rutile SnO₂ (P4₂/mnm), N at the O position adjacent to In at the Sn position; r²SCAN (remark: at or just beyond a band edge in HSE06); transition level above valence band (-1/-2): 2.30 eV
MgO (Fm-3m), interstitial Ag; r2SCAN with HSE06 band edges; transition level above valence band (0/-1): 6.30 eV; transition level below conduction band (0/-1): 0.24 eV